We ran MACE-MPA-0 (machine-learned potential) on cupric sulfide in P42/mmc, tetragonal (-1.6% uniaxial deformation along [100]) and found that its energy relative to the unstrained cell is 0.966 meV/atom and its uniaxial stress, positive in tension is -1.064 GPa.